Calculated properties

the gas-phase dissociative ionization e⁻ + Ni(OH)(dmamp) → Ni(OH)⁺ + dmamp + 2 e⁻ (dmamp: 1-dimethylamino-2-methyl-2-propoxo) was studied in r2SCAN-D4//ωB97X-D3(BJ) (remark: not checked against measurements), where its thermodynamic threshold (T = 0 K) equals 12.76 eV.
the gas-phase dissociative electron attachment e⁻ + Y(vinyl)3 → Y(vinyl)2⁻ + C2H3 was studied in B2GP-PLYP-D3(BJ)//ωB97X-D3(BJ) (remark: not checked against measurements), where its thermodynamic threshold (T = 0 K) equals 2.81 eV.
Within ωB97M-V//ωB97X-D3(BJ), the gas-phase dissociative ionization e⁻ + B(NH2)(NHtBu)2 → B(NHtBu)2⁺ + NH2 + 2 e⁻ (remark: not checked against measurements) is found to have a thermodynamic threshold (T = 0 K) of 9.93 eV.
the gas-phase dissociative electron attachment e⁻ + YCp2H → YCp2 + H⁻ was studied in r2SCAN-D4//ωB97X-D3(BJ) (remark: not checked against measurements), where its thermodynamic threshold (T = 0 K) equals 2.40 eV.
the gas-phase dissociative ionization e⁻ + MnCp(CO)(SMe2) → MnCp(CO) + Me2S⁺ + 2 e⁻ was studied in B2GP-PLYP-D3(BJ)//ωB97X-D3(BJ) (remark: not checked against measurements; spin-contaminated), where its thermodynamic threshold (T = 0 K) equals 9.33 eV.
Within ωB97M-V//ωB97X-D3(BJ), the gas-phase dissociative electron attachment e⁻ + VEt4 → VEt3 + C2H5⁻ (remark: not checked against measurements) is found to have a thermodynamic threshold (T = 0 K) of 2.15 eV.
the gas-phase dissociative ionization e⁻ + TiCl3(dmae) → TiCl3 + dmae⁺ (rearranged) + 2 e⁻ (dmae: 2-dimethylaminoethoxo) was studied in ωB97M-V//ωB97X-D3(BJ) (remark: not checked against measurements), where its thermodynamic threshold (T = 0 K) equals 8.92 eV.
Within r2SCAN-D4//ωB97X-D3(BJ), the gas-phase ion-pair formation e⁻ + Cu(OH)(iPr-amd) → Cu(OH)⁻ + iPr-amd⁺ (rearranged) + e⁻ (iPr-amd: N,N'-diisopropylacetamidinato) (remark: not checked against measurements) is found to have a thermodynamic threshold (T = 0 K) of 7.60 eV.
Within PBE0-D3(BJ)//ωB97X-D3(BJ), the gas-phase dissociative ionization e⁻ + P(SiMe3)Cl2 → PCl2⁺ + SiMe3 + 2 e⁻ (remark: not checked against measurements) is found to have a thermodynamic threshold (T = 0 K) of 11.51 eV.
the gas-phase ion-pair formation e⁻ + HfF(NMe2)3 → HfF(NMe2)2⁻ + NMe2⁺ (rearranged) + e⁻ was studied in B2GP-PLYP-D3(BJ)//ωB97X-D3(BJ) (remark: not checked against measurements), where its thermodynamic threshold (T = 0 K) equals 9.50 eV.
the gas-phase dissociative ionization e⁻ + Pt(OH)(Me-amd) → Pt(Me-amd)⁺ + OH + 2 e⁻ (Me-amd: N,N'-dimethylacetamidinato) was studied in ωB97M-V//ωB97X-D3(BJ) (remark: not checked against measurements), where its thermodynamic threshold (T = 0 K) equals 10.34 eV.
the gas-phase dissociative electron attachment e⁻ + PH(NEtMe)2 → PH(NEtMe)⁻ + NEtMe was studied in B2GP-PLYP-D3(BJ)//ωB97X-D3(BJ) (remark: not checked against measurements), where its thermodynamic threshold (T = 0 K) equals 2.15 eV.
the gas-phase dissociative ionization e⁻ + BCl2(NC4H8) → BCl2⁺ + NC4H8 + 2 e⁻ (ligand: pyrrolidino) was studied in PBE0-D3(BJ)//ωB97X-D3(BJ) (remark: not checked against measurements), where its thermodynamic threshold (T = 0 K) equals 12.66 eV.
the dissociative attachment process e + HfCl4(AsH3) → Cl⁻ + HfCl3(AsH3) in the gas phase was studied in CCSD(T)//ωB97X-D3(BJ) (remark: not checked against measurements), where its thermodynamic threshold (T = 0 K) equals 1.59 eV.
the gas-phase ion-pair formation e⁻ + WO2(NMe2) → WO2⁻ + NMe2⁺ (rearranged) + e⁻ was studied in CCSD(T)//ωB97X-D3(BJ) (remark: not checked against measurements; spin-contaminated), where its thermodynamic threshold (T = 0 K) equals 7.96 eV.
the dissociative attachment process e + ZrCl3(O2CH) → Cl + ZrCl2(O2CH)⁻ in the gas phase was studied in CCSD(T)//ωB97X-D3(BJ) (remark: not checked against measurements; a ground state's spin is unsure), where its thermodynamic threshold (T = 0 K) equals 3.58 eV.
the gas-phase DI channel e⁻ + PH2(NiPr2) → 2e⁻ + PH(NiPr2)⁺ + H was studied in r2SCAN-D4//ωB97X-D3(BJ) (remark: not checked against measurements), where its thermodynamic threshold (T = 0 K) equals 9.36 eV.
Within PBE0-D3(BJ)//ωB97X-D3(BJ), the gas-phase dissociative electron attachment e⁻ + Sc(NH2)(NEtMe)2 → Sc(NEtMe)2 + NH2⁻ (remark: not checked against measurements) is found to have a thermodynamic threshold (T = 0 K) of 3.63 eV.
the gas-phase dissociative electron attachment e⁻ + TaCl5(NCMe) → TaCl4(NCMe)⁻ (rearranged) + Cl (NCMe: acetonitrile) was studied in r2SCAN-D4//ωB97X-D3(BJ) (remark: not checked against measurements), where its thermodynamic threshold (T = 0 K) equals 0.96 eV.
Within PBE0-D3(BJ)//ωB97X-D3(BJ), the gas-phase dissociative ionization e⁻ + Hf(MeCp)(NMe2)2 → Hf(MeCp)(NMe2) + NMe2⁺ (rearranged) + 2 e⁻ (remark: not checked against measurements; a ground state's spin is unsure) is found to have a thermodynamic threshold (T = 0 K) of 9.78 eV.
the gas-phase dissociative ionization e⁻ + CrCp(CO)(NO) → Cr(CO)(NO) + Cp⁺ + 2 e⁻ was studied in r2SCAN-D4//ωB97X-D3(BJ) (remark: not checked against measurements), where its thermodynamic threshold (T = 0 K) equals 12.03 eV.
electron-impact ion-pair formation from gas-phase Mn(NH2)(CO)3 producing Mn(NH2)(CO)2⁻ and CO⁺ was studied in ωB97M-V//ωB97X-D3(BJ) (remark: not checked against measurements; unsure, as CCSD(T) disagrees; the double hybrid and the other functionals disagree; a ground state's spin is unsure; spin-contaminated), where its thermodynamic threshold (T = 0 K) equals 13.92 eV.
Within B2GP-PLYP-D3(BJ)//ωB97X-D3(BJ), the gas-phase ion-pair formation e⁻ + Mo(CO)(NH3) → Mo(NH3)⁻ (as loosely held pieces) + CO⁺ + e⁻ (remark: not checked against measurements) is found to have a thermodynamic threshold (T = 0 K) of 14.86 eV.
the gas-phase ion-pair formation e⁻ + Co(CO)2(NO)(SMe2) → Co(CO)2(NO)⁻ + Me2S⁺ + e⁻ was studied in ωB97M-V//ωB97X-D3(BJ) (remark: not checked against measurements; spin-contaminated), where its thermodynamic threshold (T = 0 K) equals 8.07 eV.